[GFN1-xTB (tight binding)] GeTi3O8 [P312, No. 149]: mean electron effective mass = 2.30 m_e
[PBE+D3] Al4TeSe2S [P3m1, No. 156]: mean electron effective mass = 0.65 m_e
[r2SCAN+rVV10] MgGa2H8 [P-3m1, No. 164]: mean electron effective mass = 0.48 m_e
[r2SCAN+rVV10] magnesite (MgCO3): mean electron effective mass = 1.19 m_e
[r2SCAN] Mg2ZnO3 [P-3m1, No. 164]: mean electron effective mass = 0.34 m_e
[GFN1-xTB (tight binding)] ordered W0.5Mo0.5S2 [Pmma, No. 51], pressure: 2 GPa: mean electron effective mass = 1.15 m_e
[rev-vdW-DF2] InCrBr3 [P21/c, No. 14], ε_biax = -1.5% in the (001) plane (remark: doubtful: the gap is so narrow that the bands may be inverted): mean electron effective mass = 1.15 m_e
[RPBE+D3] 8H-ZnS, ε_biax = -0.5% in the (10-10) plane: mean electron effective mass = 0.18 m_e; vs measured: unstrained ZnS (phase not stated): electron mass 0.28 m_e (300 K)